First-principles data

CaV2O6 in C2/m by r2SCAN, of the electrons alone, at long wavelengths => birefringence 0.249, refractive index 1.935
monoclinic Li3Co2GaO6 in C2/m by r2SCAN+U, of the electrons alone, at long wavelengths => birefringence 0.399, refractive index 2.147
orthorhombic SrIn2Se4 in Fddd by r2SCANh, of the electrons alone, at long wavelengths => birefringence 0.322, refractive index 2.388
ZrVO4 in P2/c by HSE06, on the structure from r2SCAN, of the electrons alone, at long wavelengths => birefringence 0.160, refractive index 2.352